Calculated properties

Cu2HOCl (P4mm) by MS1 (remark: doubtful) -> hole eff. mass (directional harmonic avg.) 3.306 m0
Cd₆TiO₈ (Fm3̄m, no. 225) by DFT (r2SCAN) -> hole eff. mass (directional harmonic avg.) 0.874 m0
YInO₂S (P4mm, no. 99) by LMBJ (remark: doubtful) -> hole eff. mass (directional harmonic avg.) 1.013 m0
BaCaTi2O6 (R3) by AM05 -> hole eff. mass (directional harmonic avg.) 2.230 m0
Mg₃ZnHg₂O₆ (Pm, no. 6) by DFT (PBEsol) (remark: doubtful) -> hole eff. mass (directional harmonic avg.) 1.918 m0
Cd₂Ge₂P₃As (C2, no. 5) by DFT (PBEsol) -> hole eff. mass (directional harmonic avg.) 0.104 m0, Voigt–Reuss–Hill shear modulus 34.88 GPa, Young's modulus E in the Hill approximation 89.77 GPa, polycrystalline Poisson's ratio ν (Hill average) 0.287, speed of sound (longitudinal, polycrystalline) 4.879 km s⁻¹, transverse sound velocity v_t of the polycrystalline aggregate 2.668 km s⁻¹
Ag₃WO₃F₃ (R3, no. 146) by TM (remark: doubtful) -> hole eff. mass (directional harmonic avg.) 3.934 m0
CsKCd₂AsP (C2/m, no. 12) by r²SCAN+D3(BJ)-ATM -> hole eff. mass (directional harmonic avg.) 0.103 m0, excess enthalpy over a mechanical mixture of P3̄m1 CsKCd₂P₂ and P3̄m1 CsKCd₂As₂ 1.307 meV atom⁻¹